DFT-r2SCAN run on AgSbSe₂ [#166] finished: real permittivity ε′ at 633 nm = 21, imaginary part of the dielectric function at 633 nm = 44
DFT-r2SCAN run on Y3Pd2Zn [P4/mmm] finished: g(EF) = 0.62 per eV per atom
DFT-r2SCAN run on CaLa₃VO₈ [#63] finished: closest V–O contact distance = 1.70 Å, closest Ca–O contact distance = 2.21 Å, closest La–O contact distance = 2.37 Å
r2SCAN+rVV10 run on K4Ba2SnP4 [Cc] finished: Sn-site Vzz = -3.45 ×10²¹ V/m², asymmetry parameter η of the Sn EFG tensor = 0.76
r2SCAN+rVV10 run on C₁₂H₁₀N₂S₆ [#2] finished: n(S 3p) per atom summed over filled states = 3.8, occupied S 3p band center relative to the valence band maximum = -4.68 eV
DFT-r2SCAN run on Sc2Pt2Ga3Al [Cm] (remark: metallic, and in good metals electrons carry most of the heat) finished: B/G ratio = 2.13, longitudinal wave velocity = 4.88 km/s, vt = 2.62 km/s, vm = 2.93 km/s, Debye characteristic temperature = 339 K, minimum lattice thermal conductivity = 0.85 W m-1 K-1
DFT-r2SCAN run on Sm₃Co₃Ga [#63] finished: shear modulus μ = 22.0 GPa, modulus of elasticity = 59.9 GPa, Poisson's ratio = 0.36, calculated density = 8.24 g/cm3, bulk modulus B = 72.9 GPa, AU = 0.36
DFT-r2SCAN run on DyS₂ [#129] finished: nearest-neighbour spacing d(S–S) = 2.73 Å, closest Dy–S contact distance = 2.83 Å
DFT-r2SCAN run on Mn₂Pt₈Zn [#12] finished: DOS at the Fermi level (SOC included) = 0.68 per eV per atom, cohesive energy including spin-orbit coupling = 4.87 eV/atom
DFT-r2SCAN run on CoBe₃ [#139] finished: Im ε_inter at ħω = 0.5 eV = 4.6, Im ε_inter at ħω = 0.75 eV = 6.4, Im ε_inter at ħω = 1 eV = 17, Im ε_inter at ħω = 1.25 eV = 18, Im ε_inter at ħω = 1.5 eV = 17, Im ε_inter at ħω = 2 eV = 24
DFT-HSE06 run on C₆H₁₈N₄O₇S₂ [#2] finished: calculated energy band gap = 5.44 eV
DFT-r2SCAN run on Ba2MnPt4Sn3 [P-4m2] finished: E_form = -0.80 eV/atom
r2SCAN shifted to the HSE06 gap run on LuInO₃ [#62] finished: na(589 nm) = 2.05, RI at 589 nm (along b) = 2.02, refractive index at 589 nm for light polarized along c = 2.05
DFT-r2SCAN run on LaMn₁₀Si₂ [#5] (remark: metallic, and in good metals electrons carry most of the heat) finished: B/G ratio = 1.15, longitudinal wave velocity = 4.77 km/s, vt = 3.03 km/s, vm = 3.33 km/s, Debye characteristic temperature = 401 K, minimum lattice thermal conductivity = 0.98 W m-1 K-1
r2SCAN+rVV10 shifted to the HSE06 gap run on Ag₂TcCl₄F₂ [#12] finished: refractive index at 589 nm at 38° to the c axis = 2.04, real part of the refractive index at 589 nm with the electric field 42° off the a axis = 2.26, RI at 589 nm (along b) = 2.36
DFT-r2SCAN run on La₃Tl₂Sn₅ [#65], 119Sn Mössbauer spectroscopy finished: average isomer shift relative to CaSnO₃ or SnO₂ = 2.32 mm/s
DFT-r2SCAN run on Sr₂NF [#141] finished: valence-band hole effective mass within the ab plane = 0.73 m0, c-axis hole effective mass = 12 m0
DFT-r2SCAN run on Ba₂Cu₂AsP [#187] finished: Ba-site Vzz = -8.45 ×10²¹ V/m², asymmetry parameter η of the Ba EFG tensor = 0.00, absolute value of the nuclear quadrupole coupling constant of barium = 48.2 MHz, frequency of the uppermost Ba NQR line = 24.1 MHz, As-site Vzz = -5.88 ×10²¹ V/m², asymmetry parameter η of the As EFG tensor = 0.00
DFT-r2SCAN run on DyAl3C3 [P63/mmc] finished: B0 = 169 GPa
DFT-r2SCAN run on tetragonal BaNi₂As₂ finished: n(As 4p) per atom summed over filled states = 4.1, arsenic 4p band centre (filled states only, Fermi level at zero) = -3.71 eV
r2SCAN+rVV10 shifted to the HSE06 gap run on C10H8Cu2N8 [P21/c] finished: calculated absorption onset relative to the band gap = 0.15 eV, energy at which direct absorption first reaches 10 per micrometre = 2.67 eV, α_dir(589 nm) = 7.2 per μm, ideal solar cell efficiency for a 0.5 μm thick absorber with direct absorption only = 21.6 %
DFT-r2SCAN run on TbRh₄B₄ [#137] finished: bare Drude plasma energy = 3.71 eV, smallest principal value of unscreened ħω_p = 3.07 eV, negative of the ratio of the real to the imaginary part of the permittivity at 633 nm = 0.01, solar absorptance of an opaque sample = 43 %, luminous transmittance T_lum for a 10 nm thin film = 24 %, interband ε2 averaged over 800–2500 nm = 32
DFT-r2SCAN run on SrAl₂O₄ [#40] finished: bandgap pressure coefficient αP = 39.3 meV/GPa, calculated derivative of the band gap with respect to ln V = -3.55 eV, calculated aV (lowest direct gap) = -3.55 eV, bulk modulus B = 90.4 GPa
DFT-r2SCAN run on La₄Pt₃Zn [#25] finished: B0 = 74 GPa